DFT results

optB88-vdW//rev-vdW-DF2 gives Ru(10-15): Ru(CH2C(CH)CH2)(CO)3* -> Ru(CO)3* + CH2C(CH)CH2* (remark: the same calculation in rev-vdW-DF2 missed its lab check; the barrier may be too low, as DFT didn't follow the whole path) a reaction barrier measured from the adsorbed reactant of 0.48 eV.

RPBE//rev-vdW-DF2 gives CCNC* dissociation into C2* and CN* on the Al/Co-terminated CoAl(110) surface a reaction barrier measured from the adsorbed reactant of 0.87 eV.

optB88-vdW//rev-vdW-DF2 gives CHCHCHCHC* dissociation into CHCHC* and C2H2* on Mo(321) (remark: the same calculation in rev-vdW-DF2 missed its lab check) a reaction barrier measured from the adsorbed reactant of 0.78 eV.

RPBE//rev-vdW-DF2 predicts that scission of surface-bound CH3NC(CH3)NCH2 into surface-bound CH3CNCH3 and CH2N on the Al termination of θ-CuAl2(001) has a reaction barrier measured from the adsorbed reactant of 1.04 eV and a TS energy vs. gas-phase reactant of -1.25 eV.

r2SCAN+rVV10//rev-vdW-DF2 predicts that the reaction CH3NC(CH3)NCH* → CH3NC(CH3)NC* + H* on Cu(111) (remark: the same calculation in rev-vdW-DF2 missed its lab check) has a reaction barrier measured from the adsorbed reactant of 1.00 eV.

rev-vdW-DF2 gives the reaction Rh(hfac)(CO)* → Rh(hfac)* + CO* on Rh(111) (hfac: hexafluoroacetylacetonate) (remark: this method missed its lab check) a reaction barrier measured from the adsorbed reactant of 0.46 eV.

rev-vdW-DF2 predicts that *CH2OH → *CHOH + *H on the Ni/Si-terminated NiSi(111) facet (remark: this method missed its lab check; the barrier may be too low, as DFT didn't follow the whole path) has a reaction barrier measured from the adsorbed reactant of 1.22 eV.

r2SCAN+rVV10//rev-vdW-DF2 predicts that the reaction cyclo[CH2CH2CH2CH2CH2CH2CH2CH]* → cyclo[CH2CH2CH2CH2CH2CH2CHCH]* + H* on Ir(111) (remark: the same calculation in rev-vdW-DF2 missed its lab check) has a reaction barrier measured from the adsorbed reactant of 0.37 eV.

optB88-vdW//rev-vdW-DF2 gives the reaction PH3* → PH2* + H* on Al/Rh-terminated RhAl(110) (remark: the same calculation in rev-vdW-DF2 missed its lab check; the saddle is mainly another motion than the bond's breaking) a reaction barrier measured from the adsorbed reactant of 0.19 eV and a TS energy vs. gas-phase reactant of -1.34 eV.

rev-vdW-DF2 predicts that the fragmentation of surface-bound Mo((CH3)3CN)(NH) into Mo(NH) and (CH3)3CN adsorbates on Mo/N-terminated beta-Mo2N(001) (remark: this method missed its lab check; the program warned about an electronic state; only an estimate, as no saddle converged) has a reaction barrier measured from the adsorbed reactant of 1.40 eV.

rev-vdW-DF2 gives the dissociation of MoOCl2* into MoOCl* and Cl* on Si-terminated hexagonal MoSi2(10-11) (remark: this method missed its lab check) a reaction barrier measured from the adsorbed reactant of 0.91 eV.

optB88-vdW//rev-vdW-DF2 gives the reaction SiH2OCH(CH2N(CH3)2)(CH3)* → SiHOCH(CH2N(CH3)2)(CH3)* + H* on Ni-terminated δ-Ni2Si(100) (axes b < a < c) (remark: the same calculation in rev-vdW-DF2 missed its lab check) a reaction barrier measured from the adsorbed reactant of 0.43 eV.

rev-vdW-DF2 predicts that C2H6* → C2H5* + H* on the Al-terminated RuAl(100) surface (remark: this method missed its lab check) has a reaction barrier measured from the adsorbed reactant of 1.40 eV and a TS energy vs. gas-phase reactant of 1.20 eV.

optB88-vdW//rev-vdW-DF2 predicts that dissociation of adsorbed SiCl2I2 into adsorbed SiCl2I and an adsorbed I atom on Si-terminated IrSi(011) (axes b < a < c) (remark: the same calculation in rev-vdW-DF2 missed its lab check; DFT didn't follow the whole path) has a reaction barrier measured from the adsorbed reactant of 0.12 eV and a TS energy vs. gas-phase reactant of -0.75 eV.

rev-vdW-DF2 gives the reaction Al(EtCp)(CH3)* → Al(CH3)* + (EtCp)* on Al/Ni-terminated NiAl(110) (remark: this method missed its lab check) a reaction barrier measured from the adsorbed reactant of 0.35 eV.

rev-vdW-DF2 gives the reaction Ta(NH3)Cp(CO)2* → TaCp(CO)2* + NH3* on N-terminated ε-TaN(10-11) (remark: this method missed its lab check; a bond is so stretched that an adsorbate may be little more than its pieces; a pose with a barely broken bond is lower; the barrier may be far too high, as the path may not begin at the reactant's lowest pose; only an estimate, as no saddle converged) a reaction barrier measured from the adsorbed reactant of 0.26 eV.